chalcopyrite zinc silicon diarsenide (#122); GGA-PBEsol; calculated energy gap: 1.03 eV [experimental value: band gap = 1.7 eV (chalcopyrite, 298 K)]
cubic FeNi (#221); GGA-PBE; N(E) within ~0.2 eV of E_F: 1.576 states/eV per atom; average v_F: 2.450 10⁵ m/s; spin polarization P close to the Fermi level: -81.58 %; maximum atom-resolved spin moment: 2.790 μ_B; total energy with respect to the CuPt structure type: 78.98 meV atom⁻¹ [experimental value: Fe0.5Ni0.5 (alloy, Fm-3m): ordered moment = 2.6 μB (for Fe, neutron diffraction and magnetometry)]
SnSi5C6 (P3m1); PET-OMat-S (machine-learned potential); cell volume per atom: 11.4 A^3/atom
InGa3As2Sb2 (P3m1), +2.4% biaxial strain in the (0001) plane; PET-MAD-S 1.6 (machine-learned potential) (remark: without LO-TO splitting); highest Γ-point phonon frequency: 248 cm⁻¹